Hf6ON in R-3, temperature: 1000, mass of: Hf, mass: 16.0
functional: Boltzmann equation in r2SCAN, with Hf's mass set to 16
mean relative phonon linewidth at 1000 K (BTE, r2SCAN, one element's mass changed): 1.60 %
relative coherence contribution to the lattice thermal conductivity at 1000 K (BTE, r2SCAN, one element's mass changed): 7.00 %
4-phonon to total scattering rate ratio τ_4ph⁻¹/τ_tot⁻¹ for heat-carrying modes with one element's mass rescaled (phonon BTE, r2SCAN, 1000 K): 12.0 %
κ-weighted median phonon MFP at 1000 K with mass substitution on one element (Boltzmann transport, r2SCAN meta-GGA): 9.2 nm